Calculated properties

thermal atomic layer deposition of W on W(110) from WBr5 and Zn(C2H5)2, with WBr5 dosed first, doses: 10 Pa for 2 s then 100 Pa for 10 s, with 5 s purges by a mean-field microkinetic model on r²SCAN+rVV10//rev-vdW-DF2 (worse than guessing on published processes) (remark: this model missed its lab check; no growth of W, with solid C favoured; that may be false, as this functional puts deposition too far uphill; the outcome rests on a by-product's vapour pressure, which is very unsure) => net W loading per cycle at T = 200 °C 0.00 atoms/nm²